DFT results

elementary step Mo(HF)NF* → MoNF* + HF* on the Mo/N termination of β-Mo₂N(001) by optB88-vdW//rev-vdW-DF2 (remark: this method puts whole depositions too far uphill) -> reaction energy at infinite separation of the adsorbed species -0.28 eV
the gas-phase dissociative electron attachment e⁻ + Ga(CF3)2 → Ga(CF3)⁻ + CF3 by ωB97M-V//ωB97X-D3(BJ) (remark: not checked against measurements) -> 0 K thermochemical threshold energy 0.56 eV
amorphous SiO2 with 4.1 F per nm², reaction HfCp(NMe2)3 → Hf(C5H5)(NMe2)2* + NMe2* (opening one of the surface's Si-O bonds; HfCp(NMe2)3 = (cyclopentadienyl)tris(dimethylamido)hafnium), 1.45 nm² cell by r2SCAN+rVV10 (remark: one patch of a glass that a learned potential made; the slab has a lower form) -> Bader net atomic charge of the reacting Si at the saddle point 3.30 e, Bader net atomic charge of the reacting O at the saddle point -1.59 e, Bader net atomic charge of the reacting Hf at the saddle point 2.41 e, Bader net atomic charge of the reacting N at the saddle point -1.48 e
gaseous Ru(CO)3(PMe3), name: tricarbonyl(trimethylphosphine)ruthenium by binary-encounter-Bethe (BEB) theory on Hartree-Fock orbitals with an ωB97M-V threshold (remark: not checked against measurements; Hartree-Fock's electronic state may differ from DFT's) -> ionization rate constant Kiz for Maxwellian electrons at Te = 2 eV 9.9e-16 m³/s, ionization rate constant Kiz for Maxwellian electrons at Te = 3 eV 5.9e-15 m³/s, ionization rate constant Kiz for Maxwellian electrons at Te = 5 eV 3.3e-14 m³/s, ionization rate constant Kiz for Maxwellian electrons at Te = 10 eV 1.6e-13 m³/s
gaseous SiH(NsBu2)⁺, doublet, cation of: (di-sec-butylamido)hydridosilicon by ωB97X-D3(BJ) -> stockholder (Hirshfeld) charge on Si 0.46 e, Hirshfeld atomic charge of the terminal H on the Si centre -0.01 e, Hirshfeld charge on the di-sec-butylamido ligand 0.56 e, Hirshfeld spin population on the Si atom 0.59, Hirshfeld Nα − Nβ for the terminal H on the central Si 0.11, Hirshfeld spin population on the di-sec-butylamido ligand 0.30
gas-phase dissociative electron attachment e⁻ + Ni(OH)(acac) → Ni(acac) + OH⁻, acac: acetylacetonato by r2SCAN-D4//ωB97X-D3(BJ) (remark: not checked against measurements) -> 0 K thermochemical threshold energy 2.08 eV
asymmetric 44.4° grain boundary (1 -11 5)/(-1 -1 1) (Σ21) in CsCl-type RuAl by DFT (r2SCAN) -> largest interstitial void radius (void center to nearest nucleus) 2.13 Å
adsorbed CHCHC on the Al-terminated γ-TiAl(110) surface by optB88-vdW//rev-vdW-DF2 (remark: the same calculation in rev-vdW-DF2 missed its lab check) -> ΔE_form (ref. CH₄(g) and H₂(g)) 3.22 eV
bare W(110), surface W atom (bonded to 10 W, and to O, C and Mo of the adsorbate; 0.1 Å above the adsorbate-free surface's top heavy atom) beside the adsorbed product of the step Mo(CO)6 → Mo(CO)5* + CO*, coverage 0.88 per nm² by RPBE ΔSCF on r2SCAN+rVV10 geometries (remark: its lab check passed, but had no case like this; the product may have lower forms) -> W 4f7/2 binding energy (referenced to the Fermi level, calibrated to one measured line) 31.44 eV, tungsten 4f7/2 core-electron binding energy shift (ΔCEBE) from the same level in the substrate 0.05 eV
β-Si3N4(0001) with 6.0 NH2 and 6.0 NH per nm², etch step (*N)2(*NH)SiF + H2(g) → (*N)2SiHF···*NH2 (H2 adding across the Si-N back bond (to *NH)), 1.50 nm² cell by r2SCAN+rVV10 -> new Si–H bond length in the product 1.51 Å, new N–H bond length in the product 1.04 Å
reaction Rh(acac)* + H* → Rh* + Hacac* on Rh(211), Hacac: acetylacetone (enol), acac: acetylacetonate by harmonic transition-state theory on r2SCAN+rVV10//rev-vdW-DF2 (remark: the same calculation in rev-vdW-DF2 missed its lab check on barriers; the saddle is only one stage's, and another may be higher; DFT didn't follow the whole path; the slab's lower magnetic state isn't used) -> log10 of the forward rate coefficient in s⁻¹ per surface site at 200 °C, for unit coverages of the reactants 1.5, log10 of the forward rate coefficient in s⁻¹ per surface site at 300 °C, for unit coverages of the reactants 3.6, log10 of the forward rate coefficient in s⁻¹ per surface site at 400 °C, for unit coverages of the reactants 5.0, log10 kb (s⁻¹ per site, unit coverages) at 300 °C 8.0
ZnInGaO4 (R3m), Be on Ga's site, with the pure elements as reservoirs by rev-vdW-DF2 with HSE06 band edges (remark: not checked against measurements) -> energy of defect formation with the Fermi level at the gap centre 0.45 eV, stable charge state q at midgap EF -1 e